- HfRhAs, (101̄0) slab, thickness t ≈ 11 Å (ordered-cell indices), Zr substitution at the outermost Hf sites: hybrid DFT (HSE06) average DOS within approximately ±0.2 eV of the Fermi level 0.355 states/eV per atom
- AsPSe₃ (space group C2/m): rev-vdW-DF2 (remark: doubtful: the cell and its end members may not have kept one structure) formation energy referenced to the C2/m phases of P₂Se₃ and As₂Se₃ 7.067 meV atom⁻¹
- BeZnTe₂ (space group Pmc2₁), neutral Kr at an interstitial site, supercell size: 32 atoms: hybrid DFT (HSE06) largest displacement of a host atom 0.221 Å
- NiPbF6 (space group R-3), Sn substituting for Pb, 1 in 4: r²SCAN+rVV10 computed largest Eg near the Fermi energy 1.235 eV, computed HOMO-LUMO energy gap ΔEHL 1.235 eV
- Ag₂PbBr₄ (110) (space group C2/m), 12.7 Å slab: hybrid DFT (HSE06) computed Eg (direct) 3.660 eV
- ordered Hf₀.₅Ti₁.₅Ga (110) (space group Pmc2₁), 9.5 Å slab: r²SCAN+SOC E_vac − EF 3.4 eV
- Nb₅Cr₄Fe (101) (space group P4/mmm), 12.0 Å slab: hybrid DFT (HSE06) (remark: doubtful: it includes the strain energy of another functional's geometry) specific surface energy 2.0 J m-2
- V4MoCr3 (space group Pmmm), neutral Cr vacancy (14-fold site), 32-atom cell: DFT (r2SCAN) mean outward displacement of first-shell atoms from the defect site -0.008 Å, largest displacement of a host atom 0.050 Å